{"formula": "AlCu", "sg": "P4/mmm", "xc": "WC", "remark": "doubtful: it includes the strain energy of another functional's geometry", "mixing enthalpy (reference states: Cu and Al, both in space group Fm-3m) [meV/atom]": -177.9}